Simulation summary

RuTiO4 in P4/mmm, #123 by r2SCAN => cell volume per atom 9.2 Å3/atom
VSe in R-3m by r²SCAN+rVV10 => maximum on-site magnetic moment 2.43 Bohr magnetons, volume magnetization μ0M 0.00 T, energy change from FM to the most stable non-FM ordering -217 meV per magnetic atom
Co2Fe6VO20P3 in C2, #5 by r²SCAN+U => maximum altermagnetic spin splitting 0.47 eV, average AM spin splitting 0.191 eV, energy of the lowest non-altermagnetic order relative to the lowest altermagnetic order 11.6 meV per magnetic atom
TiZnBa3N4 in P-1, #2, spin polarisation off by r2SCAN => cell volume per atom 20.6 Å3/atom